Simulation summary

compound  space group  system  method  remark  total magnetic moment per atom [μB per atom]
Cr4Al3  I4/mmm  +1.6% biaxial strain in the (001) plane  TASK  -  1.29
VCrPt6  P-6m2  -  r2SCAN meta-GGA  doubtful: two programs disagree under PBEsol  0.47